Calculated properties

When an O vacancy with added N near the interface of amorphous Al2O3 on amorphous InGaZn4O7 (0.2 Å into the amorphous InGaZn4O7 from interface 2) is calculated with HSE06 (remark: one site in one model; one charge is only metastable; the glass itself may hold the carrier; includes a wider rearrangement of the stack; this method missed its lab check), the transition level above valence band of amorphous InGaZn4O7 (+2/+1) is 2.78 eV.
We ran HSE06 on interstitial Ru in α-Al2O3 (space group R-3c) (charge +1, spin 1/2, about Ci symmetry, nucleus: Al with 6 O at 1.81 to 2.13 Å and 1 Ru at 2.24 Å, 2.24 Å from the atom with the most spin, mean of 2 alike) and found that its quadrupole coupling eQVzz/h of ²⁷Al is -7.38 MHz, its field-gradient asymmetry η is 0.04, its net spin on the atom (in its Voronoi cell) is -0.003 electrons, its net s spin on the atom (in its PAW sphere) is -0.002 electrons, its net p spin on the atom (in its PAW sphere) is -0.002 electrons and its net d spin on the atom (in its PAW sphere) is -0.001 electrons.
We ran r2SCAN+rVV10 on Al_4 on clean TaC(100) (most favorable stacked or standing-up configuration) and found that its shortest Al-Al distance within the cluster is 2.56 Å, its shortest distance to a surface C atom is 2.00 Å, its net Bader charge on the cluster is 1.89 e, its net Hirshfeld spin moment on the cluster is 0.0 μB and its adhesion energy against the free cluster frozen in this shape (positive if bound) is 8.32 eV.
When N on O's site next to interstitial Li in alpha-quartz SiO2 (space group P3221) (net spin 1 μB at charge +1 and 0 μB at charge 0) is calculated with DD-r2SCAN (remark: such values missed their lab check), the vertical emission energy if radiative (electron capture at charge +1) is 4.94 eV, the vertical photoionization energy (electron release from charge 0) is 7.86 eV, the vertical emission energy if radiative (hole capture at charge 0) is 2.72 eV and the vertical photoionization energy (hole release from charge +1) is 5.64 eV.
We ran r2SCAN+rVV10 on single Y atom on suspended h-BN monolayer containing one Stone-Wales (5-7-7-5) defect (in its adsorbed configuration, reached from the upper face) (remark: this method missed its lab check; the atom heals the defect) and found that its height above the sheet's mid-plane is 1.95 Å.
When the F-43m InSb host with zinc incorporated at 1.56% of the indium lattice positions (2.3×10²⁰ cm⁻³) (neutral dopant repeated periodically, cell clamped at the dopant-free r2SCAN+rVV10 lattice, SO coupling ignored) is calculated with LAK on r2SCAN geometries (remark: not checked against measurements), the dopant scattering potential for holes (rms matrix element times cell volume, between states 0.42 Å⁻¹ apart and 0.18 eV from the band edge) is 40 eV Å³.
We ran HISS on Pt on Si's site near the interface of pseudomorphic Si0.75Ge0.25 on Si(001) (1.9 Å into the Si from interface 1, at a site bonded to 4 Si) (remark: one site in one model; shallow levels aren't counted) and found that its stable charge with the Fermi level at the VBM of Si0.75Ge0.25 is 1 e and its stable charge with the Fermi level at the CBM of Si0.75Ge0.25 is -1 e.
We ran HSE06 on Ba on Al's site in ScAl7N8 (space group Cm) (an ordered alloy, on the 2a site with 4 N neighbours at a mean 1.91 Å) (remark: a charge may not be stable; a lower state may be missing; the host's gap may be too narrow; not checked against measurements) and found that its transition level above valence band (+3/+2) is 0.01 eV and its transition level below conduction band (+3/+2) is 5.33 eV.
We ran LAK on r2SCAN geometries on an O atom (bonded to 2 In and 1 Zn; 3.32 Å from the defect) at an O vacancy with one H 2.7 Å away (charge -1; as H on metal; the missing O was bonded to 3 In and 1 Zn; the metals nearest to the vacant site are In at 1.5 Å, In at 2.1 Å, Zn at 2.2 Å, In at 2.4 Å and In at 3.7 Å) in amorphous In-Zn-O with In:Zn = 2:1 (remark: such values missed their lab check; a learned potential made the glass; it may ionize in a larger cell; metals trap two of the electrons, and in HSE06 such forms are almost never as stable as charge +1) and found that its quadrupole coupling C_Q of ¹⁷O is 4.67 MHz.
We ran r2SCAN ΔSCF on r2SCAN+rVV10 geometries on a C atom (bonded to H, 2 C and Ru, and to W of the surface; one of 2 alike) of intact adsorbed RuCp2 on clean (110) surface of tungsten (coverage = 0.88/nm2) (remark: its lab check passed, but had no case like this; partly dissociated, with a bond stretched by over 18%) and found that its core-level C 1s binding energy (from the Fermi level, calibrated to one measured line) is 284.26 eV.
We ran HSE06 on Lu2Ni2In (space group Cmmm) (with the a axis shorter than b) (remark: not checked against measurements) and found that its ballistic conductance per area (across the (111) plane) is 0.677 ×10¹⁵ S/m² and its ballistic conductance per area (mean over all planes) is 0.569 ×10¹⁵ S/m².
When a nearest-neighbor N_O–N_O pair in hexagonal lanthanum sesquioxide (charge +2, spin 1, on the O site with 6 La at a mean 2.73 Å and the O site with 4 La at a mean 2.39 Å, about Cs symmetry, nucleus: O with 6 La at 2.61 to 2.88 Å, 4.11 Å from the atom with the most spin, mean of 2 alike) is calculated with HSE06, the isotropic ¹⁷O hyperfine coupling a is -0.87 MHz, the axial ¹⁷O hyperfine coupling b (A∥ = a + 2b) is -0.66 MHz, the quadrupole coupling eQVzz/h of ¹⁷O is 0.60 MHz, the field-gradient asymmetry η is 0.67, the net spin on the atom (in its Voronoi cell) is 0.009 electrons and the net p spin on the atom (in its PAW sphere) is 0.005 electrons.
We ran PBEsol ΔSCF on HSE06 geometries on an O atom (bonded to 2 Al at 1.82 to 1.88 Å and 1 Ge at 1.86 Å; 2.0 Å from the defect's centre; 1.7 Å into the amorphous Al2O3 from the interface) at a Ge dangling bond (backed by three Ge) with added F (charge 0; 0.1 Å into the amorphous Al2O3 from the interface) in a stack of Al2O3/Ge(001) interface (remark: atoms' shifts narrowly missed their lab check; one small model of the interface; includes a wider rearrangement of the stack) and found that its core-level O 1s binding-energy shift (relative to the same atom without the defect) is 1.72 eV, its initial-state part of the O 1s shift (relative to the same atom without the defect) is 2.29 eV and its final-state (screening) part of the O 1s shift (relative to the same atom without the defect) is -0.57 eV.
We ran r2SCAN-D4//ωB97X-D3(BJ) on gas-phase abstraction from Pt(CH3)2(CO)2 by atomic oxygen to form Pt(CH2)(CH3)(CO)2 and OH (remark: the same calculation in ωB97M-V missed its lab check on activation energies) and found that its activation enthalpy at 298 K (from separated reactants, triplet path) is -31.3 kJ/mol.
When gaseous SeH(OtBu) (name: (tert-butoxo)hydridoselenium) is calculated with G0W0@ωB97X-D3(BJ)//ωB97X-D3(BJ) (remark: not checked against measurements), the binding energy of occupied level 12 (counted from the highest, with levels of like energy grouped) is 22.1 eV, the binding energy of occupied level 13 (counted from the highest, with levels of like energy grouped) is 22.6 eV, the binding energy of occupied level 14 (counted from the highest, with levels of like energy grouped) is 22.6 eV, the binding energy of occupied level 15 (counted from the highest, with levels of like energy grouped) is 25.3 eV and the binding energy of occupied level 16 (counted from the highest, with levels of like energy grouped) is 31.0 eV.
We ran r2SCAN+rVV10 on Ge(111) with one H on every top Ge atom after H→F exchange of 4.8 per nm² (1.25 nm^2 surface supercell) (remark: from a provisional projection) and found that its mean ICOHP of the intact back bonds to Ge before the modification (surface Ge bonded to 1 F of the added atoms) is -5.29 eV and its mean ICOHP of the intact back bonds to Ge after the modification (surface Ge bonded to 1 F of the added atoms) is -5.41 eV.
We ran LAK + Landauer transport on tantalum on the Sc sublattice at the Σ5 (310)[001] symmetric tilt grain boundary in L1₂-ordered Al3Sc (GB solute coverage = 1.89 atoms nm⁻²) (remark: the same calculation in r2SCAN missed its lab check on pure metals' clean boundaries; may not be converged) and found that its specific resistance added to the clean boundary's is 0.060 fΩ m², its specific resistance is 1.87 fΩ m², its mean electron reflection probability is 51.9 % and its Landauer conductance per area is 0.2774 ×10¹⁵ S/m².
When gaseous Fe(CO)4(NMe3) (name: tetracarbonyl(trimethylamine)iron) is calculated with ωB97M-V//ωB97X-D3(BJ), the change in the cation's energy on relaxing from the neutral's geometry is -0.83 eV.
We ran r2SCAN+rVV10 with PBEsol's Born charges and ε∞ on Ruddlesden-Popper Ba5Sn4O13 (stress-free, space group I4/mmm, the ideal Ruddlesden-Popper cell's axes a ≤ b, single domain at 0 K and fixed strain) and found that its static permittivity along a is 18.4, its static permittivity along b is 18.4 and its static permittivity along c is 15.6.
When a nearest-neighbor V_As–Si_As pair in zinc blende gallium monoarsenide (space group F-43m, no. 216) (charge -1, spin 1/2, about C1 symmetry, nucleus: Si with 4 Ga at 2.35 to 2.41 Å, part of the defect, 4.6 Å from the atom with the most spin) is calculated with HSE06 (remark: this charge is never the stable one), the net spin on the atom (in its Voronoi cell) is 0.002 electrons and the net p spin on the atom (in its PAW sphere) is 0.001 electrons.
When the band of the O-H stretch of OH bonded to Hf (one mode per cell) at the reacting site before the step O-H* + MoF6 → O-MoF5* + HF on hydroxylated (-111) face of monoclinic-phase HfO2 with singly coordinated OH at 2.3 nm⁻² and bridging OH at 2.3 nm⁻² (supercell cross-section 1.3 nm²) is calculated with PBEsol (remark: such values missed their lab check in r2SCAN+rVV10; other bonds also changed, which the equation doesn't show), the harmonic wavenumber is 3704 cm-1.
When a C atom (bonded to 1 H at 1.09 Å and 3 Si at 1.86 to 1.87 Å; bonded to the added H; 3.9 Å into the 4H-SiC from the interface at the Si face (0001) of 4H-SiC) at a Si vacancy with added 2 H (charge 0; 3.0 Å into the 4H-SiC from the interface at the Si face (0001) of 4H-SiC) in a stack of SiO2 on the polar planes of SiC (4H polytype) is calculated with r2SCAN ΔSCF on HSE06 geometries (remark: atoms' shifts narrowly missed their lab check; one small model of the interface), the core-level C 1s binding-energy shift (relative to the same atom without the defect) is 0.05 eV.
When the gas-phase reaction MoO2(acac)2 + SiH(NH2)3 → MoH(O)(OSi(NH2)3)(acac)2 (second reactant: a molecular model of a hydride on nitride; surface modeled: silicon nitride; acac: acetylacetonate) is calculated with transition-state theory with Eckart tunneling on PW6B95-D3(BJ)//ωB97X-D3(BJ) (remark: not checked against measurements), the log10 of the rate constant in cm³ molecule⁻¹ s⁻¹ (100 °C, high-pressure limit) is -27.5, the log10 of the rate constant in cm³ molecule⁻¹ s⁻¹ (200 °C, high-pressure limit) is -25.2, the log10 of the rate constant in cm³ molecule⁻¹ s⁻¹ (300 °C, high-pressure limit) is -23.7 and the log10 of the rate constant in cm³ molecule⁻¹ s⁻¹ (400 °C, high-pressure limit) is -22.6.
We ran rev-vdW-DF2 on the reaction Ru(dmbd)(CO)3* → Ru(dmbd)(CO)2* + CO* on Ru(0001) precovered with 10.1 H per nm² (1.59 nm² cell, dmbd: 2,3-dimethylbutadiene) (remark: this method missed its lab check on clean surfaces' barriers; a ligand is bound by another atom than usual; the search may have missed a lower arrangement of the layer) and found that its activation barrier from the adsorbed reactant is 0.16 eV.